{"compound": "hydroxylated anatase TiO2(001), with 4.7 terminal OH per nm²", "system": "surface Ti atom (bonded to 5 O, and to O of the adsorbate; 1.5 Å below the adsorbate-free surface's top heavy atom) beside intact adsorbed EtCOOH, coverage 0.78 per nm²", "method": "HSE06 ΔSCF on r²SCAN+rVV10 geometries", "remark": "the real surface's full reconstruction is left out; less sure for a transition metal in a compound", "Ti 2p3/2 BE shift from the substrate signal [eV]": 0.20}
{"compound": "bare TiN(100) surface", "system": "Ti atom (in Cl3Ti; bonded to 3 Cl, and to N and Ti of the surface) of the adsorbed product of the step TiCl4 → TiCl3* + Cl*, coverage 0.86 per nm²", "method": "PBEsol ΔSCF on r²SCAN+rVV10 geometries", "remark": "not checked against measurements; not fully relaxed in its magnetic state; the product may have lower forms; less sure for a transition metal in a compound", "Ti 2p3/2 BE shift from Ti with 4 bonded Cl neighbors in TiCl4 vapor (WF of the adsorbate-free surface added) [eV]": -7.40}